Simulation summary

At the DFT-PBE level, Y$_2$Ni$_3$P$_5$ [Ibam, No. 72] shows a net magnetization of 0.00 Bohr magnetons per atom. At the SCAN level, Sn2ZrTiO6 [R3m] shows a computed direct band gap of 2.565 eV. At the DFT-PBE level, W$_3$AlMo$_2$N$_6$ [Cm, No. 8] shows a cell volume per atom of 10.0 Å^3/atom. At the DFT-PBE level, Hg$_5$Se$_2$Te$_3$ [R3m, No. 160] (+3% biaxial strain in the (001) plane) shows an E(ε) − E(0) of 12.38 meV per atom and an average in-plane stress (σ$_{xx}$ + σ$_{yy}$)/2 (tensile > 0) of 1.816 GPa. According to CHGNet 0.3.0+D3(BJ) (machine-learned potential), silver bismuth disulfide [R$\bar{3}$m, No. 166] (+2.4% uniaxial strain along [11-20]) has an E(ε) − E(0) of 0.666 meV per atom and a σ (uniaxial, tension positive) of 0.426 GPa. At the DFT-PBEsol level, yttrium borate [Pm$\bar{3}$m, No. 221] shows a harmonic average of the effective mass of holes over crystal directions of 0.690 m_e. At the DFT-PBEsol level, SnSi$_3$Se$_8$ [Pmmm, No. 47] shows a cell volume per atom of 22.6 Å^3/atom. At the DFT-r2SCAN level, Ge$_5$Si$_3$ [Cm, No. 8] (+3% biaxial strain in the (001) plane) (remark: doubtful: the gap is so narrow that the bands may be crossed or inverted) shows a computed direct band gap of 0.252 eV. According to AM05, Sr$_2$PbSnO$_6$ [I4/m, No. 87] (at 6 GPa) has a cell volume per atom of 13.6 Å^3/atom. At the PBE+D3(BJ) level, ordered In0.25Ga0.25Al0.5Sb [P-4m2, no. 115] shows a CBM effective mass of 0.03 m_e. According to Stillinger-Weber (force field), a nanosheet of molybdenum diselenide (+2% biaxial strain in its plane) (remark: without LO-TO splitting) has a highest Γ-point phonon frequency of 404 cm⁻¹. According to DFT-PBE, Bi$_4$SbO$_4$I [C2/m, No. 12] has a near-Fermi-level density of states (DOS, window half-width ≈ 0.2 eV) of 0.080 states/eV per atom.